tetragonal cobalt thiogallate in I-4 by Boltzmann equation in r²SCAN+rVV10 (remark: without scattering by spins) => max-to-min anisotropy ratio of the phonon thermal conductivity at 300 K from r²SCAN BTE calculations 1.27, lattice thermal conductivity along the least conductive direction at 300 K (BTE, r2SCAN) 14.78 W m⁻¹ K⁻¹, average κ_lat (r2SCAN+vdW, 300 K) 16.09 W m⁻¹ K⁻¹
Mg5Se4S in Immm by HSE06, with r²SCAN's spin-orbit correction => computed photodiode band gap 2.64 eV
hexagonal Ru3Mo(10-10) surface in P63/mmc by DFT (r2SCAN) => γ_surf 2.73 J m-2
orthorhombic GaLiTeS in Pna21 by DFT (r2SCAN) => crystal density 3.94 g/cm^3, E_compound − E_competing phases 19 meV/atom, atomisation energy per atom 3.36 eV per atom